{"compound": "α-cristobalite SiO2(101) with 4.9 single silanols per nm²", "system": "O atom (in Cl2HMoO2; bonded to H and Mo; donating an H bond to O) of the adsorbed product of the step O-MoOCl3* + H2O → O-MoOCl2(OH)* + HCl (earlier: MoOCl4 binds at O-H and loses Cl as HCl), coverage 0.61 per nm²", "method": "r²SCAN+rVV10", "remark": "the product may have lower forms", "internuclear distance of the oxygen-hydrogen bond [angstrom]": 0.99, "internuclear distance of the oxygen-molybdenum bond [angstrom]": 1.83, "H···A contact length of the donated hydrogen bond (A = O) [angstrom]": 1.67, "vertical distance above the highest heavy atom of the adsorbate-free surface [angstrom]": 1.2}
{"compound": "hydroxylated α-Al2O3 (0001) facet with bridge-bonded OH at a surface concentration of 15.3/nm²", "system": "surface O atom (bonded to H and Al, and to Mo of the adsorbate; donating an H bond to O; 0.5 Å above the adsorbate-free surface's top heavy atom) beside intact adsorbed MoF6, coverage 0.73 per nm²", "method": "r²SCAN+rVV10", "remark": "a bond of the surface opens", "internuclear distance of the oxygen-hydrogen bond [angstrom]": 1.05, "internuclear distance of the oxygen-aluminum bond [angstrom]": 2.03, "O–Mo bond length to the adsorbate [angstrom]": 1.95, "H···A contact length of the donated hydrogen bond (A = O) [angstrom]": 1.53}
{"compound": "pristine monoclinic HfO2(-111)", "system": "O atom (bonded to H and C, and to Hf of the surface) of intact adsorbed HCOOH, coverage 0.76 per nm²", "method": "r²SCAN+rVV10", "remark": "at best metastable, as a reacted form is lower", "internuclear distance of the oxygen-hydrogen bond [angstrom]": 0.96, "internuclear distance of the oxygen-carbon bond [angstrom]": 1.53, "O–Hf bond length to the surface [angstrom]": 2.28, "vertical distance above the highest heavy atom of the adsorbate-free surface [angstrom]": 1.2}
{"compound": "OH-terminated amorphous InGaZnO4 (6.9 OH nm⁻²)", "system": "surface O atom (bonded to H and Ga, and to Hf of the adsorbate; 0.7 Å below the adsorbate-free surface's top heavy atom) beside intact adsorbed HfCp(NMe2)3, coverage 0.86 per nm²", "method": "r²SCAN+rVV10", "remark": "one small patch, and a learned potential made the glass; the surface is metastable, as it has a lower form", "internuclear distance of the oxygen-hydrogen bond [angstrom]": 0.96, "internuclear distance of the oxygen-gallium bond [angstrom]": 2.01, "O–Hf bond length to the adsorbate [angstrom]": 2.13}